crystal	space group	functional	Cu2ZnGeTe4–Cu2ZnGeSe4 mixing energy (I-4 endmembers as reference) [meV/atom]
Cu2ZnGeTe2Se2	P1	TPSSh	10.59